Compound	Symmetry	System	Method	Remark	Formation energy [eV]
TaRh2	P63/mmc	neutral Rh vacancy (14-fold site), 36-atom cell, Rh-rich	r²SCAN+SOC	doubtful: it includes the strain energy of another functional's geometry	2.20
SrZn	Pnma	neutral Zn vacancy, 32-atom cell, Sr-rich	HSE06 hybrid DFT	doubtful: it includes the strain energy of another functional's geometry	0.33
Mg3Cd2HgTe6	P3m1	neutral antisite Cd on the Mg sublattice (site 3 of 3), 48-atom cell, from the pure elements	r2SCAN meta-GGA	-	0.99
La2Rh4AgSb3	P-4m2	neutral La vacancy, 30-atom cell, from the pure elements	DFT (PBEsol)	-	4.43